Computed values

- NaBaRhH6 (#216): DFT-r2SCAN heat of formation -0.6 eV per atom
- K3Ca2Cu2 (#187): DFT-r2SCAN heat of formation 0.0 eV per atom